Calculated properties

HSE predicts that RuKF6 (R-3) has a harmonic average of the effective mass of holes over crystal directions of 4.762 m0, a maximum site-projected spin moment of 2.281 Bohr magnetons and an optical transition energy (median) of 10.60 eV.
LDA gives AgBC4N4 (P-43m) ([001] axis strained by +1.6%, remaining dimensions unchanged) (remark: doubtful) a harmonic average of the effective mass of holes over crystal directions of 5.834 m0.
rVV10 gives C12O12Ru4S4 (I-43m) (pressure: 3 GPa) (remark: doubtful) a harmonic average of the effective mass of holes over crystal directions of 4.002 m0.
r²SCAN predicts that BiInRb2I6 (R3) has a harmonic average of the effective mass of holes over crystal directions of 0.169 m0.
MS-PBEl gives SrSe4 (C2/c) a harmonic average of the effective mass of holes over crystal directions of 0.607 m0.
GGA-PBEsol predicts that In2Al3AuSe8 (P-4) (using the AgAl3In2Se8 cell parameters) has a harmonic average of the effective mass of holes over crystal directions of 0.842 m0 and an optical transition energy (median) of 4.442 eV.
optB88-vdW gives MgGaInO4 (R3m) ((0001) in-plane biaxial strain of -1.6%) (remark: doubtful) a harmonic average of the effective mass of holes over crystal directions of 2.765 m0.
AM05 predicts that SrS3 (P-42_1m) has a harmonic average of the effective mass of holes over crystal directions of 1.071 m0, a Hill-averaged shear modulus G_H of 30.58 GPa, a Young's modulus (Voigt–Reuss–Hill average) of 74.98 GPa, a c11 of 81.05 GPa and a c12 of 44.35 GPa.